Computed values

## DyBi₂O₄I (P4/mmm)
GGA-PBE results
enthalpy of formation: -1.90 eV/atom

## PbGeSi₁₀ (Cm)
LDA results
remark: doubtful: it includes the strain energy of another functional's geometry
enthalpy of formation: 0.11 eV/atom

## RbHg₄As₃ (P4/mmm)
PBE+D3(BJ) results
remark: doubtful: it includes the strain energy of another functional's geometry
enthalpy of formation: -0.01 eV/atom

## Zr2PdPtGeSi (Pmm2)
GGA-PBE results
enthalpy of formation: -0.90 eV/atom

## In₄Ga₄P₅As₃ (Cm)
PBE+D4 results
remark: doubtful: it includes the strain energy of another functional's geometry
enthalpy of formation: -0.26 eV/atom

## TiNb2Si6 (C222)
SCAN results
remark: doubtful: it includes the strain energy of another functional's geometry
enthalpy of formation: -0.52 eV/atom

## Hg₂TiSe₄ (I-4)
PET-OMAD-S (machine-learned potential) results
enthalpy of formation: -0.47 eV/atom

## NbMo₂ (I4/mmm)
optB88-vdW results
enthalpy of formation: -0.10 eV/atom

## W2MoO9 (Cmmm)
revPBE results
remark: doubtful: it includes the strain energy of another functional's geometry
enthalpy of formation: -1.88 eV/atom

## In₃PSb₂ (P3m1)
AM05 results
remark: doubtful: it includes the strain energy of another functional's geometry
enthalpy of formation: -0.10 eV/atom

## W₃Al (Pm-3n)
PET-OMAD-S (machine-learned potential) results
enthalpy of formation: -0.03 eV/atom

## orthorhombic perovskite BaPbO₃
vdW-DF2 results
enthalpy of formation: -2.06 eV/atom

## Sn₂Hf₂S₇Se (P3m1)
PET-OMat-S+D3(BJ) (machine-learned potential) results
enthalpy of formation: -1.10 eV/atom

## SiGe (P3m1)
PET-MAD-S 1.6 (machine-learned potential) results
enthalpy of formation: 0.02 eV/atom

## Sb₂SeTe₂ (Cm)
r²SCAN results
remark: doubtful: it includes the strain energy of another functional's geometry
enthalpy of formation: -0.10 eV/atom

## InYAl₂N₄ (Cm)
vdW-DF2 results
enthalpy of formation: -1.22 eV/atom

## NbNF (Cmmm)
GGA-PBEsol results
enthalpy of formation: -1.53 eV/atom

## MgHgTe₁₀ (C2/m)
LDA results
enthalpy of formation: -0.02 eV/atom

## In₃GaAs₂Sb₂ (R3m)
PET-OMAD-S (machine-learned potential) results
enthalpy of formation: -0.13 eV/atom

## NbTaN₂ (P-6m2)
r²SCAN results
enthalpy of formation: -1.37 eV/atom

## Mo₂SSe₂Te (P-3m1)
GGA-PBEsol results
remark: doubtful: it includes the strain energy of another functional's geometry
enthalpy of formation: -0.58 eV/atom

## TiNbS₄ (Cmmm)
GGA-PBEsol results
enthalpy of formation: -1.11 eV/atom

## Zr2N2O (C2/m)
WC results
remark: doubtful: it includes the strain energy of another functional's geometry
enthalpy of formation: -2.42 eV/atom

## VWSe₄ (P-6m2)
PBE+D3(BJ) results
enthalpy of formation: -0.62 eV/atom

## Ca₂PbTiO₆ (I4/m)
GGA-PBEsol results
enthalpy of formation: -2.48 eV/atom

## KLaSn₂O₆ (Fm-3m)
MACE-MPA-0+D3(BJ) (machine-learned potential) results
enthalpy of formation: -2.29 eV/atom

## Mo₄S₃Se₄Te (Cm)
LAK results
remark: doubtful: it includes the strain energy of another functional's geometry
enthalpy of formation: -0.68 eV/atom

## NbMnB₂ (Amm2), spin-polarized, FM
GGA-PBE results
enthalpy of formation: -0.55 eV/atom

## NiIrCl6 (C2)
r²SCAN results
remark: doubtful: it includes the strain energy of another functional's geometry
enthalpy of formation: -0.78 eV/atom

## HfVNb2Si8 (Imm2)
r²SCAN results
remark: doubtful: it includes the strain energy of another functional's geometry
enthalpy of formation: -0.38 eV/atom

## Mg₃ZnO₄ (R-3m)
GGA-PBE results
enthalpy of formation: -2.44 eV/atom

## SnSi4C5 (Imm2)
rSCAN results
remark: doubtful: it includes the strain energy of another functional's geometry
enthalpy of formation: -0.08 eV/atom